Computed values

Task: estimate the r2SCAN meta-GGA result for Al solute at the fcc Rh Σ5 (001) twist boundary (dopant on Rh site, 2.77 dopant atoms/nm²).
Answer: smallest distance between an aluminum atom and any rhodium atom 2.45 Å, aluminum solute charge by Bader partitioning 2.08 e and change in grain boundary normal expansion with respect to the clean boundary -0.02 Å